Calculated properties

| Compound | Symmetry | System | Theory | Remark | γ_surf [J m-2] |
|---|---|---|---|---|---|
| Rb4PbP2Se8 | Ibam | (141) surface | r²SCAN+rVV10 | perhaps lowered by a distortion | 0.32 |
| SnInBr₃(101̄0) surface | R3c | - | r²SCAN+rVV10 | perhaps lowered by a distortion | 0.18 |